{"compound": "Mg3P2", "space_group": "Ia-3", "method": "derived from DFT (r2SCAN)", "band gap of the r2SCAN run from which G0W0 starts [eV]": 1.97}
{"compound": "Ga2S3 (gallium(III) sulfide)", "space_group": "R-3c, no. 167", "method": "derived from DFT (r2SCAN)", "band gap of the r2SCAN run from which G0W0 starts [eV]": 1.10}